ScTaO4 (space group I-4m2), -1.5% uniaxial strain along [001] by PET-OMAD-S (machine-learned potential) -> mean atomic volume 13.0 Å^3/atom
Zr2CO (space group R3m, no. 160), on the lattice of Ti2CO by revTPSS -> DOS within ~0.2 eV of EF 0.150 states/eV per atom, mean Fermi velocity ⟨vF⟩ 5.522 10⁵ m/s